Computed values

formula, space group, case, theory, remark, result
trigonal Ta2C, "P-3m1, No. 164", "vacancy-mediated migration of Ru, substitutional on the Ta site, paired with a Ta vacancy, chemical potentials limited by the elemental phases or spontaneous vacancy formation, competing compounds neglected", optB86b-vdW on r2SCAN geometries, the same calculation in r2SCAN missed its lab check; a structure wasn't relaxed in its final electronic state; diffusion in real samples may be far faster, Q with thermal equilibrium vacancies (Ta-rich limit) 7.90 eV; Q with thermal equilibrium vacancies (C-rich limit) 6.90 eV
"Ru_Al in IrAl(110) (Al/Ir-terminated, site depth 2.2 Å)", -, -, rev-vdW-DF2, -, Ru z-coordinate relative to the top atoms of the clean slab (positive towards vacuum) -2.17 Å; off-site displacement of Ru 0.07 Å; Ru–Ir nearest-neighbour distance 2.55 Å; Ru–Al nearest-neighbour distance 2.95 Å; partial charge on Ru from Bader analysis 0.15 e; greatest distance moved by a host atom 0.11 Å
"manganese-doped ZrO2 in the polar Pca2_1 phase, Mn on 6.25% of cation sites with compensating V_O on 3.12% of O sites", -, "fully relaxed, single Zr30Mn2O62 SQS", DFT-LDA, not checked against measurements, lattice constant a 5.199 Å; b lattice parameter 5.009 Å; lattice constant c 5.055 Å
Hf_Al at the 180° (21-30) domain wall in wurtzite AlN, -, "IDB* with kinks every 2½ cells, wall stepping by motion of these kinks, +4% biaxial strain perpendicular to the polar axis, charge state +1, one defect per 83 Å² of wall area", r2SCAN+rVV10, "not checked against measurements; uncorrected for its images' field, which can attract the wall", "migration barrier for the domain-wall step through the defect, easier direction 0.443 eV; harder-direction activation barrier for a domain-wall step across the defect 0.447 eV; overall activation energy for the domain wall to cross the defect, easier direction 0.806 eV; highest overall energy barrier for domain-wall motion past the defect in the harder direction 0.814 eV"
the reaction Ru(EtCp)(dmpd)* → Ru(cyclo[C(CHCH3)CHCHCHCH])(dmpd)* + H* on Ru(0001) precovered with 7.5 NH per nm², -, "1.59 nm² cell, dmpd: 2,4-dimethylpentadienyl", harmonic transition-state theory on optB88-vdW//rev-vdW-DF2, "the same calculation in rev-vdW-DF2 missed its lab check on clean surfaces' barriers; any barrier to entering the layer is left out; may be too fast, as any rise to the separated fragments isn't counted", "log10(reaction probability per collision from the gas) at 300 °C, site blocking by the layer ignored -3.8"
"a-HfO2 surface, no adsorbates", -, "reaction Hf* + Hacac(g) → Hf(acac)* + H* (on O) at a top Hf atom (originally bonded to 5 O), 1.19 nm^2 surface supercell", rev-vdW-DF2//r2SCAN+rVV10, not checked against measurements; one patch of a glass that a learned potential made, reaction energy of ligand uptake -2.75 eV
isolated Ag⁰–W⁰ atom pair, -, "zero of energy at infinitely separated atoms, lowest electronic state obtained", scalar-relativistic r2SCAN, not checked against measurements, interatomic potential at 0.9 Å 407.8 eV; interatomic potential at 1 Å 249.2 eV
gas-phase ion-pair formation e⁻ + PhEt → C8H9⁺ (SMILES C[CH]c1ccccc1) + H⁻ + e⁻, -, parent molecule: ethylbenzene, PBE0-D3(BJ)//ωB97X-D3(BJ), not checked against measurements, thermodynamic energy threshold E_thr at 0 K 9.73 eV
CH2CHCCH* + O* → CHCHCCH* + OH* step on the (110) surface of Mo, -, -, harmonic transition-state theory on r2SCAN+rVV10//rev-vdW-DF2, the same calculation in rev-vdW-DF2 missed its lab check on barriers, "lg(kf/s⁻¹) at 200 °C, site-normalised, unit coverages -1.7; lg(kf/s⁻¹) at 300 °C, site-normalised, unit coverages 0.8; lg(kf/s⁻¹) at 400 °C, site-normalised, unit coverages 2.6; log₁₀(k_−1/s⁻¹), reverse step, per site with θ = 1 for each reacting adsorbate, T = 300 °C 7.5"
a-In-Zn-O (cation ratio In:Zn = 1:3), -, "O atom (bonded to 1 In and 3 Zn at 1.98 to 2.20 Å), defect-free, melt-quenched sample 2", r2SCAN with semicore states, such values missed their lab check; a learned potential made the glass, nuclear quadrupole coupling constant C_Q of ¹⁷O -4.39 MHz
wurtzite GaN with Sc on 41.7% of the cation sites, -, "(0001) film at +1% biaxial strain, one quasi-random Ga28Sc20N48 cell, single domain", DFT (r2SCAN), the same calculation in r2SCAN+rVV10 missed its lab check, "piezoelectric charge constant d33,f of a clamped film, perpendicular to the film plane 12.70 pm/V"
gaseous Co(CO)(NO)(PH3), -, name: carbonyl(nitrosyl)(phosphine)cobalt, ωB97M-V//ωB97X-D3(BJ), "spin-contaminated; not a one-electron transition, so may not be a spectrum's first strong band", "E(cation, optimized) − E(cation, neutral geometry) -0.44 eV"
polar Pca2_1 Hf0.5Zr0.5O2(001) slab between the (110) faces of two molybdenum electrodes shorted together, -, "t = 8 cation layers, ordered alloy, bcc Mo strained to film, monodomain, abrupt interfaces, P = 0 for cubic fluorite, +1/2 N per outermost cation at top interface, P down (away from top)", LDA on r2SCAN+rVV10 geometries, not checked against measurements, out-of-plane electric field in the film (negative when opposite to the polarization) 0.0 MV/cm
gas-phase reaction CoCp(CO)2 + SiCl(OSiH3)3 → CoCl(CO)2 + Si(OSiH3)3(cyclo[CHCHCHCHCH]), -, second reactant: a molecular model of a chloride; surface modeled: silica, r2SCAN-D4//ωB97X-D3(BJ), not checked against measurements, enthalpy of the singlet transition state relative to the separated reactants at 298 K 183.5 kJ/mol
the gas-phase reaction Mg(nPr)2 → MgH(nPr) + propene, -, -, PBE0-D3(BJ), not checked against measurements, "enthalpy of activation, ΔH‡, at T = 298 K for one step 122.7 kJ/mol; entropy change from reactants to transition state at 298 K and 1 bar, one step -5 J/(mol K)"
Ge–H bond breaking by F⁻ attack on GeH(SiH3)(OH)-H in water (cluster model for SiGe), -, "3 extra explicit H2O, [etchant] = 1 M, associative alternative to the lowest pathway found", ωB97M-V/C-PCM//B3LYP-D4, "this method missed its lab check; rough, as a constrained structure stands in for a saddle; ωB97M-V's barriers for Ge and SiGe are far above those from measured etch rates", "effective activation Gibbs energy at 25 °C (maximum rise above the lowest preceding minimum, reactants included) 138.3 kJ/mol"
α-Al2O3, R-3c, "Ga on Al's site, charge -1, spin 1/2, about C3 symmetry, nucleus: Al with 6 O at 1.81 to 1.99 Å, 3.67 Å from the atom with the most spin, mean of 3 alike", hybrid DFT (HSE06), this charge is never the stable one; the isotropic part lacks core polarization, isotropic ²⁷Al HFCC 9.09 MHz; axial part b of the aluminum-27 hyperfine interaction (A∥ = A_iso + 2b) 0.40 MHz
bare Ir(111), -, "reaction GeH4 → GeH3* + H* (dissociative adsorption), 1.02 nm² cell", r2SCAN+rVV10, not checked against measurements, "reaction energy relative to the separated reactants, product at the best site found -1.72 eV"
CH3C(O)CHC(C)O(ads) → CH3C(O)CHCC(ads) + O(ads) on Si-terminated CoSi2(111), -, -, optB88-vdW//rev-vdW-DF2, the same calculation in rev-vdW-DF2 missed its lab check; the surface itself rearranges, Ea from the adsorbed reactant 0.80 eV
gaseous ZnHPh⁻, -, "doublet, anion of: hydrido(phenyl)zinc", ωB97X-D3(BJ), the ion is at best metastable, zero-point energy correction 2.571 eV
ZnEt2 adsorbed on bare InP(110), -, "undissociated, 0.68 molecules/nm²", RPBE-D3//r2SCAN+rVV10, the same calculation in r2SCAN+rVV10 missed its lab check, binding energy to the surface (negative if bound) -0.80 eV
"Si(100)-(2×1), with one H on each dimer atom", -, "etch step (*Si)2(*SiH)SiH + HF(g) + H2O(g) → (*Si)2SiHF + *SiH2 + H2O(g) (HF breaking the Si-Si dimer bond, with H2O as the proton's relay), 1.18 nm² cell", r2SCAN+rVV10, -, bond length of the newly formed Si–F bond in the product state 1.61 Å; bond length of the newly formed Si–H bond in the product state 1.48 Å
cubic AlAs, -, substitutional Ag impurity at the Al site, hybrid DFT (HSE06), may be too deep; less sure for a partly filled d or f shell, transition level ε(-1/0) measured from the VBM 0.76 eV; transition level ε(-1/0) measured down from the CBM 1.33 eV; transition level ε(-2/-1) measured from the VBM 1.10 eV; transition level ε(-2/-1) measured down from the CBM 0.98 eV
gas-phase ion-pair formation e⁻ + Rh(hfac)(CO)2 → Rh(hfac)(CO)⁻ + CO⁺ + e⁻, -, hfac: hexafluoroacetylacetonato, B2GP-PLYP-D3(BJ)//ωB97X-D3(BJ), not checked against measurements, thermodynamic energy threshold E_thr at 0 K 13.86 eV
a-InGaZnO4 slab with 6.9 surface OH per nm², -, "reaction O-H* + HfCl4 → O-HfCl3* + HCl at a full inhibitor layer of (dimethylamino)trimethylsilane (bound by SiMe3(NMe2) + H* → SiC3H9* + C2H7N; 3.4 per nm²), A = 1.16 nm², P = 10 Pa", transition-state theory on r2SCAN+rVV10, "not checked against measurements; from a constrained structure, not a true saddle; one patch of a glass that a learned potential made; the slab has a lower form; the true top may be higher; with estimated vibrations", Arrhenius activation energy for reaction from the adsorbed state (250 °C) 1.49 eV; log10 of the attempt frequency for reaction from the adsorbed state in s⁻¹ at 250 °C 10.6; log10[k(250 °C)/s⁻¹] for the adsorbed precursor state reacting -3.8; log10 of the reaction probability per surface collision at 250 °C -17.7
polarite (PdBi), -, "after r2SCAN structural relaxation, unit cell with b < a < c", LAK, -, "resistivity–mean free path product for transport along a, constant-λ approximation 14.5 ×10⁻¹⁶ Ω m²; resistivity–mean free path product for transport along b, constant-λ approximation 14.2 ×10⁻¹⁶ Ω m²; product of bulk resistivity and electron mean free path for current along c, with constant mean free path 15.7 ×10⁻¹⁶ Ω m²; resistivity times electron mean free path (same λ for all states, from the directional mean of the conductivity) 14.8 ×10⁻¹⁶ Ω m²"
zinc-blende SiGe, F-43m, "Hf on Si's site, an ordered alloy, charge 0, atom: Ge with 3 Si at 2.38 to 2.39 Å and 1 Hf at 2.59 Å, 2.6 Å from the defect", r2SCAN ΔSCF, such values missed their lab check; one k-point can split like atoms by about 0.3 eV, Ge 2p core-level binding energy shift from the defect-free crystal -0.48 eV; initial-state Ge 2p binding-energy shift with respect to the pristine crystal -0.41 eV; ΔEB(Ge 2p) due to final-state effects (vs. the pristine host) -0.07 eV
beta-Si3N4 (0001) with 6.0 OH and 6.0 NH groups per nm², -, "reaction O-[C3H9Si]* + MoCl5 → O-MoCl4* + [C3H9Si]Cl at a full inhibitor layer of (dimethylamino)trimethylsilane (bound by SiMe3(NMe2) + H* → SiC3H9* + C2H7N; 2.0 per nm²), simulation cell cross-section 1.50 nm²", optB88-vdW//r2SCAN+rVV10, not checked against measurements; the slab has a lower form, adsorbed-product state energy with respect to the isolated reactants -0.19 eV
hydrogen-passivated Ge(100)-2×1 surface with one hydrogen atom on each dimer atom, -, "etch step (*Ge)2(*GeH)GeH + HBr(g) → (*Ge)2GeHBr + *GeH2 (HBr breaking the Ge-Ge dimer bond), supercell cross-section 1.28 nm²", transition-state theory on HSE06-D3(BJ)//r2SCAN+rVV10 with a ωB97M-V cluster correction, r2SCAN+rVV10 missed its lab check on barriers; a lower path may exist, log10 of the elementary-step rate per free surface site in s⁻¹ from the gas at p = 1 Torr and T = 25 °C -17.5; log10 of the elementary-step rate per free surface site in s⁻¹ from the gas at p = 1 Torr and T = 250 °C -8.6; log10 of the elementary-step rate per free surface site in s⁻¹ from the gas at p = 1 Torr and T = 600 °C -3.8; log10 of the rate constant in s⁻¹ for passage from the adsorbed state through the TS at 25 °C -10.7; log10 of the rate constant in s⁻¹ for passage from the adsorbed state through the TS at 250 °C -0.9
initially clean m-ZrO2(-111) after O → 2 F exchange at 1.5 O sites per nm², -, 1.33 nm^2 surface supercell, r2SCAN+rVV10, -, "E_vac(modified) − E_vac(unmodified), each relative to the potential deep in the slab 0.13 eV"
HfZrO4, P21, "Au on Zr's site, an ordered alloy", r2SCAN with HSE06 band edges, -, ZPL position for hole capture by a center of charge -2 2.95 eV; Franck-Condon shift dFC for capture of a hole by a center of charge -2 1.01 eV; average phonon energy for hole capture in charge state -2 58 meV; lower-bound Huang-Rhys factor for capture of a hole by the defect with charge -2 17.3; classical NMP hole-capture barrier (initial charge state -2) 0.93 eV; full width at half maximum of the emission band at 300 K for hole capture at charge -2 0.64 eV
gas-phase dissociative electron attachment e⁻ + ZrCl(OMe)3 → Zr(OMe)3⁻ + Cl, -, -, B2GP-PLYP-D3(BJ)//ωB97X-D3(BJ), not checked against measurements, thermodynamic energy threshold E_thr at 0 K 4.92 eV